Computed values

| compound | space group | case | theory | conduction band minimum below the vacuum level [eV] | measured |
|---|---|---|---|---|---|
| zinc-blende CdS | F-43m | (110) surface, 6.2 Å film | DFT-PBE | 4.2 | CdS (P63mc): electron affinity 4.5 eV |